Within r²SCAN on r²SCAN+rVV10 geometries, reacted OH (bonded to the surface, from which CH3 came loose) on a-SiO2 with CH3 bonded to surface Si at 4.1 groups/nm² (coverage 0.69 per nm²) (remark: one small patch, and a learned potential made the glass; other products may be lower) is found to have a change in vacuum level on adsorption (after minus before) of -0.08 eV.